Within r²SCAN+rVV10, a freestanding (001)-oriented ZrO2 thin film 6 cation layers thick, cut from the ferroelectric orthorhombic Pca2_1 phase (c-axis polarization, (1×2) surface cell, passivated with 2 OH⁻ at the positive polar face and 2 H⁺ at the negative polar face, 1 Al on Zr sites plus 1 H interstitials in a 53 Å² cell, dopants in the top cation layer at the positive polar face) (remark: not checked against measurements) is found to have a mean change on doping in the bond vectors of cation layer 1, counted from the polarization's positive face of 0.16 angstrom, a mean change on doping in the bond vectors of cation layer 2, counted from the polarization's positive face of 0.06 angstrom, a mean change on doping in the bond vectors of cation layer 3, counted from the polarization's positive face of 0.02 angstrom, a mean change on doping in the bond vectors of cation layer 4, counted from the polarization's positive face of 0.01 angstrom, a mean change on doping in the bond vectors of cation layer 5, counted from the polarization's positive face of 0.00 angstrom and a mean change on doping in the bond vectors of cation layer 6, counted from the polarization's positive face of 0.00 angstrom. a free-standing (101) film of 6 cation layers cut from tetragonal (P42/nmc) Hf0.5Zr0.5O2 (indexed on a 3.6 × 3.6 × 5.2 Å cell, Hf and Zr in alternate planes, bare, doped with 2 Sc for Hf and 1 O vacancy per 45 Å² cell, dopants in the second cation layer) was studied in r²SCAN+rVV10 (remark: not checked against measurements; the doped film is only metastable), where its mean change on doping in the bond vectors of cation layer 1, counted from the face near the dopants equals 0.51 angstrom, its mean change on doping in the bond vectors of cation layer 2, counted from the face near the dopants equals 0.29 angstrom, its mean change on doping in the bond vectors of cation layer 3, counted from the face near the dopants equals 0.08 angstrom, its mean change on doping in the bond vectors of cation layer 4, counted from the face near the dopants equals 0.02 angstrom, its mean change on doping in the bond vectors of cation layer 5, counted from the face near the dopants equals 0.01 angstrom and its mean change on doping in the bond vectors of cation layer 6, counted from the face near the dopants equals 0.02 angstrom.